* diffusion of H along the Mo(110)–TiN(111) coincidence boundary, TiN being Ti-terminated, coincidence-site match of 14:13 surface cells, θ = 0.8°, TiN strain 0.2%, -2.7%: r²SCAN (remark: this method missed its lab check; an idealized interface) energy of the substitutional H above the most stable state of H there 2.61 eV, energy of the interstitial H above the most stable state of H there 0.00 eV